Computed values

At the r2SCAN+U level, rhombohedral CaFe<sub>2</sub>SnO<sub>6</sub> (space group R3) shows a n(O 2p) per atom summed over filled states of 5.2 and a band center ε_2p − E<sub>VBM</sub> of occupied O states of -2.44 eV.

According to r²SCAN, rhombohedral LaMg<sub>2</sub>AgAu<sub>4</sub> (space group R-3m) has a n(Au 5d) per atom summed over filled states of 9.7 and an Au 5d-band center vs. E<sub>F</sub> (occupied states) of -4.80 eV.

At the r²SCAN level, monoclinic Ba<sub>4</sub>Ru<sub>3</sub>PoO<sub>12</sub> (space group C2/m) shows a n(Ba 5p) per atom summed over filled states of 5.9, a band center ε_5p − E<sub>VBM</sub> of occupied Ba states of -12.37 eV, a n(Ru 4d) per atom summed over filled states of 5.9, a band center ε_4d − E<sub>VBM</sub> of occupied Ru states of -3.66 eV, a n(Po 6p) per atom summed over filled states of 1.5 and a band center ε_6p − E<sub>VBM</sub> of occupied Po states of -6.36 eV.

According to r2SCAN+rVV10, triclinic C<sub>11</sub>H<sub>7</sub>AuIN (space group P-1) has a n(N 2p) per atom summed over filled states of 2.9, a band center ε_2p − E<sub>VBM</sub> of occupied N states of -5.19 eV, a n(H 1s) per atom summed over filled states of 0.7, a band center ε_1s − E<sub>VBM</sub> of occupied H states of -5.86 eV, a n(Au 5d) per atom summed over filled states of 9.6 and a band center ε_5d − E<sub>VBM</sub> of occupied Au states of -2.80 eV.